formula  space group  functional  result
Ba₂Bi₃Pd₂  Cmcm  r2SCAN+rVV10  mean Bader atomic volume of barium 27.3 Å^3; mean Bader atomic volume of palladium 22.5 Å^3; mean Bader atomic volume of bismuth 35.5 Å^3
AgBiGe₂Se₆  C2/c  r2SCAN+rVV10  mean Bader atomic volume of silver 20.8 Å^3; mean Bader atomic volume of bismuth 24.8 Å^3; mean Bader atomic volume of germanium 16.3 Å^3; mean Bader atomic volume of selenium 31.2 Å^3